{"compound": "tetragonal Hf2TiGe2", "space_group": "P4/mbm, no. 127", "method": "r2SCAN", "theoretical band-gap energy [eV]": 0.00}
{"compound": "hexagonal Ir2B3", "space_group": "P6_3/mmc, no. 194", "method": "r2SCAN+D3(BJ)-ATM", "electronic DOS in a window of about ±0.2 eV centered on the Fermi energy [states/eV per atom]": 0.214}
{"compound": "tetragonal ordered CdSe0.5Te0.5", "space_group": "P4/nmm, no. 129", "system": "(1 0 0) slab, 8.3 Å film", "method": "PBEsol+D3(BJ)", "theoretical band-gap energy [eV]": 0.91}
{"compound": "cubic MgCuP", "space_group": "F-43m, no. 216", "system": "(1 1 0) slab, 8.2 Å film", "method": "TASK", "valence band maximum below the vacuum level [eV]": 3.29}